Calculated properties

We ran r2SCAN+rVV10 on a vacancy of Se in free-standing monolayer SnSe (puckered) (remark: one charge is never the lowest in HSE06 (negative U); an unsure charge correction; such values missed their lab check) and found that its (−1/−2) charge transition level above the VBM is 0.97 eV, its (−1/−2) charge transition level below the CBM is 0.42 eV and its defect level ε(-1/-2) with respect to the vacuum level is -3.68 eV.